Simulation summary

crystal, symmetry, case, functional, remark, result
rubidium selenide (Rb2Se2), P-62m, -, r2SCAN+SOC, "The undoped crystal's own electrons and holes change the coefficient by 10 μV/K or more up to 10¹⁹ per cm³ at 900 K, and the second set's often at heavier doping and lower temperature too. Those values hang on the gap, and on giving electrons and holes the same relaxation time. r2SCAN usually makes a gap too narrow. HSE06 gives these bands a gap of 1.74 eV", undoped conductivity σ divided by scattering time τ at 600 K 0.00028 ×10¹⁸ per Ω m s; undoped conductivity σ divided by scattering time τ at 900 K 0.021 ×10¹⁸ per Ω m s
C14H24Cl12MnN8Nb6, Fm-3m, -, r2SCAN+rVV10, -, 1D u_rms(Mn) at 298 K 0.105 Å; 1D u_rms(Nb) at 298 K 0.104 Å; 1D u_rms(C) at 298 K 0.162 Å; 1D u_rms(N) at 298 K 0.182 Å; 1D u_rms(H) at 298 K 0.246 Å; 1D u_rms(Cl) at 298 K 0.132 Å
cadmium zinc selenide (Cd2ZnSe3), Imm2, holes in the valence band, r2SCAN+SOC, -, Seebeck coefficient S at T = 300 K and doping concentration 1e+18 cm⁻³ 480 μV/K; Seebeck coefficient S at T = 300 K and doping concentration 1e+19 cm⁻³ 291 μV/K; Seebeck coefficient S at T = 300 K and doping concentration 1e+20 cm⁻³ 136 μV/K; Seebeck coefficient S at T = 300 K and doping concentration 1e+21 cm⁻³ 49 μV/K
PtS2, R-3m, at 600 K, r2SCAN+rVV10, -, phonon frequency below which 50% of the heat is carried for a grain size of 100 nm 95 cm⁻¹; phonon frequency below which 90% of the heat is carried for a grain size of 100 nm 149 cm⁻¹
sodium yttrium borohydride, Cmcm, negative charge carriers (e⁻), HSE06+SOC, -, Seebeck coefficient S at T = 900 K and doping concentration 1e+18 cm⁻³ -677 μV/K; Seebeck coefficient S at T = 900 K and doping concentration 1e+19 cm⁻³ -479 μV/K; Seebeck coefficient S at T = 900 K and doping concentration 1e+20 cm⁻³ -283 μV/K; Seebeck coefficient S at T = 900 K and doping concentration 1e+21 cm⁻³ -109 μV/K
perovskite bismuth indate, Pna21, -, r2SCAN, signs depend on the cell's orientation, piezoelectric stress constant (e15) 0.13 C m⁻²; piezoelectric stress constant (e24) -0.54 C m⁻²; piezoelectric stress constant (e31) 0.44 C m⁻²; piezoelectric stress constant (e32) 0.94 C m⁻²; piezoelectric stress constant (e33) 2.87 C m⁻²
Mg2RuO4, P4122, -, r2SCAN, -, convex hull distance ΔE_hull 35 meV/atom; cohesive energy (E_coh) 5.19 eV per atom; density 4.69 g/cc
Ge1 S2 Sn1, Pmc21, negative charge carriers (e⁻), r2SCAN+SOC, "The undoped crystal's own electrons and holes change the coefficient by 10 μV/K or more up to 10¹⁸ per cm³ at 900 K, and the second set's often at heavier doping and lower temperature too. Those values hang on the gap, and on giving electrons and holes the same relaxation time. r2SCAN usually makes a gap too narrow. HSE06 gives these bands a gap of 1.28 eV", Seebeck coefficient S at T = 300 K and doping concentration 1e+18 cm⁻³ -466 μV/K; Seebeck coefficient S at T = 300 K and doping concentration 1e+19 cm⁻³ -275 μV/K; Seebeck coefficient S at T = 300 K and doping concentration 1e+20 cm⁻³ -116 μV/K; Seebeck coefficient S at T = 300 K and doping concentration 1e+21 cm⁻³ -45 μV/K
Ge1 Na1 O4 Sm1, Pnma, -, r2SCAN, -, E_form -2.6 eV per atom
Ca3Co(SeO3)4, I41/a, -, r2SCAN+U and HSE06, -, frequency of the strongest IR mode 684 cm⁻¹; IR intensity of the most intense mode 2484 km/mol; total IR intensity 9296 km/mol; wavenumber of the highest-lying longitudinal polar phonon 852 cm⁻¹
F2 O6 P2 Te1, P-3, negative charge carriers (e⁻), HSE06+SOC, "The electrons are so heavy that they may hop rather than move in bands, which the calculation assumes", maximum S²σ/τ at 300 K 5.1 ×10¹⁰ W/(m K² s); maximum S²σ/τ at 600 K 4.8 ×10¹⁰ W/(m K² s); maximum S²σ/τ at 900 K 3.7 ×10¹⁰ W/(m K² s)
Ca5 S1 Te4, Immm, -, r2SCAN+SOC, -, intrinsic carrier concentration ni at T = 900 K 2.3e+15 cm⁻³
barium calcium manganese oxide (BaCaMn2O5), P4/mmm, evaluated at temperature T = 300 K, r2SCAN+U, -, median speed of the phonons responsible for heat conduction along the easiest heat-flow direction 2.8 km/s; median relaxation time of heat-carrying phonons along the highest-κ direction 6.4 ps
zinc beryllium telluride (ZnBe2Te3), Cc, -, r2SCAN, signs depend on the cell's orientation, d33 (SHG) 23.0 pm/V; d11 (SHG) -16.7 pm/V; d12 (SHG) 15.9 pm/V; d31 (SHG) -11.3 pm/V; d32 (SHG) -11.1 pm/V; d13 (SHG) 0.33 pm/V
BOYS, R-3, -, r2SCAN, -, cv at 298 K 0.518 kJ/(kg K)
F8 Ge3, P21/c, negative charge carriers (e⁻), HSE06+SOC, -, Seebeck coefficient S at T = 900 K and doping concentration 1e+18 cm⁻³ -729 μV/K; Seebeck coefficient S at T = 900 K and doping concentration 1e+19 cm⁻³ -531 μV/K; Seebeck coefficient S at T = 900 K and doping concentration 1e+20 cm⁻³ -333 μV/K; Seebeck coefficient S at T = 900 K and doping concentration 1e+21 cm⁻³ -137 μV/K